We ran B3LYP-D4/C-PCM with 12 explicit outer waters on the aqueous [Co(NH2OH)(OH)(H2O)4]⁺ ion (octahedral, quartet, ligand bound by 1 amine N, protonated at O on N; ligand, in any protonation state: hydroxylamine) and found that its mean cobalt–amine nitrogen bond length is 2.182 Å, its average Co–O(hydroxide) bond length is 2.057 Å, its average cobalt–water bond length is 2.170 Å, its count of donated hydrogen bonds to outer-sphere water is 9 and its number of hydrogen bonds accepted from outer-sphere water molecules is 5.